DFT results

r2SCAN predicts that the zirconium molybdenum nitride ZrMoN₂ (P6̄m2) has a density of states within about 0.2 eV of the Fermi level of 0.210 states/eV per atom and a mean Fermi velocity of 2.338 10⁵ m/s.
PBEsol predicts that NiRuAl₅ intermetallic (R3m) has a density of states within about 0.2 eV of the Fermi level of 0.464 states/eV per atom.
LDA gives Ga3N2Sb (P3m1) (+2.25% biaxial strain in the (0001) plane, other dimensions held) (remark: doubtful: the k-mesh, or the interpolation on it, may be too coarse) a density of states within about 0.2 eV of the Fermi level of 0.186 states/eV per atom.
r2SCAN predicts that RuCo intermetallic (R3̄m) (remark: not the ground state) has a density of states within about 0.2 eV of the Fermi level of 1.261 states/eV per atom, a mean Fermi velocity of 4.102 10⁵ m/s, a spin polarisation near the Fermi level of -9.81 % and a largest spin moment on one atom of 1.869 μB.
PBE predicts that Ge-IV (at 8 GPa) has a density of states within about 0.2 eV of the Fermi level of 0.201 states/eV per atom and an enthalpy relative to the diamond structure of 42.46 meV/atom.
PBEsol gives Au₂AgSn intermetallic (Amm2) (+4.5% uniaxial strain along [001]) a density of states within about 0.2 eV of the Fermi level of 0.283 states/eV per atom and a uniaxial stress, positive in tension of 1.100 GPa.
RPBE gives BiSbN2Cl2 (Cmmm) (remark: doubtful) a density of states within about 0.2 eV of the Fermi level of 0.293 states/eV per atom.
WC predicts that Sc₂Hf₂Al₃ intermetallic (P6/mmm) has a density of states within about 0.2 eV of the Fermi level of 0.831 states/eV per atom.
LDA gives cubic perovskite RuBaO₃ (Pm3̄m) a density of states within about 0.2 eV of the Fermi level of 0.827 states/eV per atom, a spin polarisation near the Fermi level of 3.91 % and a largest spin moment on one atom of 0.596 μB.
r2SCAN gives SnSiGe2 (R3m) (-2.4% uniaxial strain along [0001]) a density of states within about 0.2 eV of the Fermi level of 0.032 states/eV per atom.
PBE predicts that body-centered cubic Na (at 6 GPa) has a density of states within about 0.2 eV of the Fermi level of 0.372 states/eV per atom, a mean Fermi velocity of 11.70 10⁵ m/s, a Drude plasma energy (mean over directions) of 7.088 eV and a resistivity times mean free path, ρλ (mean over directions) of 11.08 10⁻¹⁶ Ω m². In experiments on Na (Im-3m) at ambient pressure, the plasma energy is 5.91 eV (from optical plasma edge, core polarisation neglected).
r2SCAN gives GaIn₂NAs₂ (P3m1) a density of states within about 0.2 eV of the Fermi level of 0.093 states/eV per atom.
rev-vdW-DF2 predicts that MoSnS2Se2 (P3m1) (remark: doubtful) has a density of states within about 0.2 eV of the Fermi level of 0.252 states/eV per atom.
PBEsol predicts that the barium titanium vanadium sulfide Ba₂TiVS₆ (P3̄m1) (+1% biaxial strain in the (0001) plane) (remark: doubtful) has a density of states within about 0.2 eV of the Fermi level of 0.352 states/eV per atom and a spin polarisation near the Fermi level of 43.00 %.
r2SCAN predicts that TiTaNb2Ru4 (Amm2) (at 4 GPa) has a density of states within about 0.2 eV of the Fermi level of 0.872 states/eV per atom.
PBEsol predicts that the hafnium vanadium platinum silicide Hf₂VPtSi₄ (Pm) has a density of states within about 0.2 eV of the Fermi level of 0.482 states/eV per atom.